First-principles data

r2SCAN+rVV10 run on AlSi2Bi (C2/m), no spin finished: density = 5.32 g/cm³, cohesive energy = 3.91 eV/atom, states at Fermi level = 0.244 per eV per atom
r2SCAN meta-GGA run on TlTi2O2 (I4/mmm) finished: density = 7.51 g/cm³, cohesive energy = 5.37 eV/atom, states at Fermi level = 0.905 per eV per atom
r2SCAN meta-GGA run on CrTaO4 (Pmmm) (remark: the magnetic order is undecided) finished: largest atomic moment = 2.42 μB, magnetisation = 0.52 T, size of the spin polarisation at Fermi level = 77 %, lead of parallel spins over the best other order = 1 meV per magnetic atom
DFT (PBEsol) run on Nb2V4InSn(1 1 2) surface (P4/mmm) finished: work function = 4.60 eV